Calculated properties

crystal  symmetry  functional  bulk modulus B [GPa]
Ta2Nb2AsP7  P1  GGA-PBEsol  167